compound & symmetry & case & theory & remark & substitutional energy [eV] \\
\hline
Hg2Zn4S3Se3 & P1 & Al substituting for Zn (site 2 of 4), 1 in 8 & r²SCAN & - & 0.6 \\
eulytite (bismuth orthosilicate) & - & point defect Ti$_{\mathrm{Bi}}$, site fraction 1/8 & rSCAN & doubtful: it includes the strain energy of another functional's geometry & -3.0 \\
MgN$_{6}$Ti$_{5}$ & C2/m, #12 & point defect Zr$_{\mathrm{Ti}}$ (site 3 of 3), site fraction 1/15 & PET-OMAD-S (machine-learned potential) & - & 0.5 \\
Sc2S & P63mc & Se substituting for S, 1 in 8 & WC & doubtful: it includes the strain energy of another functional's geometry & 1.1 \\